Calculated properties

Q: What does r2SCAN+rVV10 give for C7H7ClCoN2O4 (C2/c)?
A: The mean on site force constant (Co) is 154 N/m, the mean on site force constant (C) is 852 N/m, the mean on site force constant (O) is 432 N/m, the mean on site force constant (N) is 856 N/m, the mean on site force constant (H) is 230 N/m and the mean on site force constant (Cl) is 37 N/m.

Q: What does r2SCAN+U give for MnB2S4O16 (P21/c)?
A: The mean on site force constant (Mn) is 123 N/m, the mean on site force constant (B) is 486 N/m, the mean on site force constant (S) is 1282 N/m and the mean on site force constant (O) is 420 N/m.

Q: What does r2SCAN meta-GGA give for Al4Ba3O9 (P-1)?
A: The mean on site force constant (Ba) is 106 N/m, the mean on site force constant (Al) is 454 N/m and the mean on site force constant (O) is 239 N/m.

Q: What does r2SCAN+rVV10 give for VCuK2S4 (Fddd)?
A: The mean on site force constant (K) is 27 N/m, the mean on site force constant (Cu) is 100 N/m, the mean on site force constant (V) is 400 N/m and the mean on site force constant (S) is 139 N/m.

Task: estimate the r2SCAN+rVV10 result for SmKTe2 (R-3m).
Answer: mean on site force constant (K) 31 N/m, mean on site force constant (Sm) 94 N/m and mean on site force constant (Te) 74 N/m

Q: What does r2SCAN+rVV10 give for MgCa3Se4 (P4/mmm)?
A: The mean on site force constant (Ca) is 90 N/m, the mean on site force constant (Mg) is 36 N/m and the mean on site force constant (Se) is 88 N/m.

Task: estimate the r2SCAN+rVV10 result for Hg2GeSiAs4 (I-4).
Answer: mean on site force constant (Hg) 78 N/m, mean on site force constant (Ge) 174 N/m, mean on site force constant (Si) 193 N/m and mean on site force constant (As) 161 N/m

Q: What does r2SCAN meta-GGA give for V2Sr2O7 (C2/m)?
A: The mean on site force constant (Sr) is 114 N/m, the mean on site force constant (V) is 801 N/m and the mean on site force constant (O) is 239 N/m.

Task: estimate the r2SCAN meta-GGA result for LaBa5O6 (C2/m).
Answer: mean on site force constant (Ba) 85 N/m, mean on site force constant (La) 149 N/m and mean on site force constant (O) 59 N/m

Q: What does r2SCAN meta-GGA give for PrSr2SbO6 (P21/c)?
A: The mean on site force constant (Sr) is 105 N/m, the mean on site force constant (Pr) is 242 N/m, the mean on site force constant (Sb) is 564 N/m and the mean on site force constant (O) is 172 N/m.

Task: estimate the r2SCAN+rVV10 result for monoclinic Fe3Se4 (C2/m).
Answer: mean on site force constant (Fe) 73 N/m and mean on site force constant (Se) 106 N/m

Task: estimate the r2SCAN meta-GGA result for K2C3O3N3H (Cmcm).
Answer: mean on site force constant (K) 35 N/m, mean on site force constant (C) 866 N/m, mean on site force constant (O) 404 N/m, mean on site force constant (N) 658 N/m and mean on site force constant (H) 258 N/m